When the Si–O bond cleavage of SiH(CH₃)₂–OSiH₃ by HF together with H₃O⁺ in aqueous solution (cluster model of a silylated oxide or low-k dielectric film) (extra explicit H2O: 3, etchant: 1 mol/L, preassociated, pathway: direct, no adduct) is calculated with ωB97M-V/C-PCM//B3LYP-D4 (remark: this method missed its lab check), the Gibbs energy barrier at 25 °C (largest rise from the reactants or any minimum reached first) is 90.8 kJ/mol and the log10 of the Eyring rate per bond in s⁻¹ (25 °C, 1 mol/L of preassociated etchant) is -3.1.
We ran ωB97M-V/SMD//B3LYP-D4 on the aqueous cleavage of the Ge-Si bond of GeH2(OH)-SiH3 (a cluster model of SiGe) by water (helped by H3PO4) (3 further explicit waters, etchant at 1 mol/L, direct path with no adduct) (remark: this method missed its lab check; ωB97M-V's barriers for Ge and SiGe are far above those from measured etch rates) and found that its Gibbs energy barrier at 25 °C (largest rise from the reactants or any minimum reached first) is 171.8 kJ/mol, its log10 of the Eyring rate per bond in s⁻¹ (25 °C, 1 mol/L of etchant) is -17.3 and its log10 of the second-order Eyring rate constant per bond in L mol⁻¹ s⁻¹ (25 °C, dilute limit) is -17.3.
When the HF-mediated cleavage, with HCl, of the Si–N bond in the SiO_xN_y cluster Si(OSiH₃)(NH₂)₂–NHSiH₃ in aqueous solution (3 additional explicit water molecules, 1 M preassociated etchant, alternative associative pathway, not the lowest path found) is calculated with r2SCAN-D4/SMD//B3LYP-D4 (remark: this method missed its lab check; ωB97M-V's Si-N barriers are far below those from measured etch rates), the Gibbs energy barrier at 25 °C (largest rise from the reactants or any minimum reached first) is 30.4 kJ/mol.
When the oxidation of the Si–Sn bond in the SiGeSn cluster model SiH₃-SnH₃ by H₂O₂ in aqueous solution (3 additional explicit water molecules, 1 M etchant, single-step oxidation, alternative to the lowest pathway found) is calculated with ωB97M-V/C-PCM//B3LYP-D4 (remark: this method missed its lab check), the Gibbs energy barrier at 25 °C (largest rise from the reactants or any minimum reached first) is 124.1 kJ/mol.
We ran PBE0-D3(BJ)/SMD//B3LYP-D4 on the aqueous cleavage, by acid hydrolysis with H₃O⁺, of the Zr-O bond of Zr(OSiH₃)₂(OH)-OSiH₃ in a cluster model of zirconium silicate (3 extra explicit H2O, [etchant] = 1 M, hydrolysis pathway) (remark: this method missed its lab check; the metal has fewer neighbors than in many solids, so may react far more easily than its film; the metal may hold too few waters; ωB97M-V's barriers on metals are below measured ones; forms with a further bridge, which can be much lower, were left out) and found that its Gibbs energy barrier at 25 °C (largest rise from the reactants or any minimum reached first) is 53.7 kJ/mol and its log10 of the Eyring rate per bond in s⁻¹ (25 °C, 1 mol/L of etchant) is 3.4.
We ran ωB97M-V/C-PCM//B3LYP-D4 on the aqueous cleavage of the Y-O bond of Y(OH)2(H2O)-OSi(OH)3 (a cluster model of a silicate of Y) by HF with H3O⁺ (3 further explicit waters, etchant at 1 mol/L, its parts already together, an alternative to the lowest path found, a path on which the metal first binds the new group) (remark: this method missed its lab check; the metal has fewer neighbors than in many solids, so may react far more easily than its film; the metal may hold too few waters; ωB97M-V's barriers on metals are below measured ones; forms with a further bridge, which can be much lower, were left out) and found that its Gibbs energy barrier at 25 °C (largest rise from the reactants or any minimum reached first) is 50.9 kJ/mol.
When F⁻ attack, with NH₄⁺, on the Si-Si bond of SiF₂-Si in water, at an edge site of a ten-atom Si cluster capped with H that models a Si(100) surface (3 additional explicit water molecules, 1 M preassociated etchant, alternative associative pathway, not the lowest path found) is calculated with ωB97M-V/SMD//B3LYP-D4 (remark: this method missed its lab check; rough, as a constrained structure stands in for a saddle), the Gibbs energy barrier at 25 °C (largest rise from the reactants or any minimum reached first) is 54.8 kJ/mol.
We ran r2SCAN-D4/SMD//B3LYP-D4 on the aqueous cleavage of the Ge-O bond of Ge(OGeH3)(OH)2-OGeH3 (a cluster model of GeO2) by acid hydrolysis with H3O⁺ (3 further explicit waters, etchant at 1 mol/L, an alternative to the lowest path found, associative path) (remark: this method missed its lab check; probably too high, as the hydronium must stay beside the bond) and found that its Gibbs energy barrier at 25 °C (largest rise from the reactants or any minimum reached first) is 43.5 kJ/mol.